Calculated properties

## amorphous SiO2 of low density, one Cl2 molecule, at one cell's lowest site, centred 3.24 Å from the nearest atom of the undisturbed glass, closest contact Cl to O 3.18 Å, at rest
r2SCAN+rVV10 results
remark: the glass is a bond-switching model
harmonic wavenumber of the guest with the glass held still (highest mode): 550 cm-1
harmonic wavenumber of the guest with the glass held still (2nd highest mode): 90 cm-1
harmonic wavenumber of the guest with the glass held still (3rd highest mode): 60 cm-1
harmonic wavenumber of the guest with the glass held still (4th highest mode): 50 cm-1
harmonic wavenumber of the guest with the glass held still (5th highest mode): 40 cm-1
harmonic wavenumber of the guest with the glass held still (6th highest mode): 30 cm-1

## borophosphosilicate glass with three B and two P to 14 Si (modelled as Si28B6P4O75), one CH4 molecule, at one cell's bottleneck, in a ring of 5 Si, 2 B and 7 O atoms, centred 1.98 Å from the nearest atom of the undisturbed glass, closest contact H to O 2.03 Å, at the transition state
r2SCAN+rVV10 results
remark: the glass is a bond-switching model; bonds of the glass change; counted from a lower form of the glass
harmonic wavenumber of the guest with the glass held still (highest mode): 3380 cm-1
harmonic wavenumber of the guest with the glass held still (2nd highest mode): 3260 cm-1
harmonic wavenumber of the guest with the glass held still (3rd highest mode): 3230 cm-1
harmonic wavenumber of the guest with the glass held still (4th highest mode): 3100 cm-1
harmonic wavenumber of the guest with the glass held still (5th highest mode): 1590 cm-1
harmonic wavenumber of the guest with the glass held still (6th highest mode): 1580 cm-1

## organosilicate glass (SiCOH) with two methyl groups to three Si (modelled as Si27C18O45H54), one Ne atom, at one cell's lowest site, centred 2.84 Å from the nearest atom of the undisturbed glass, closest contact Ne to H 2.85 Å, at rest
r2SCAN+rVV10 results
remark: the glass is a bond-switching model
harmonic wavenumber of the guest with the glass held still (highest mode): 60 cm-1
harmonic wavenumber of the guest with the glass held still (2nd highest mode): 40 cm-1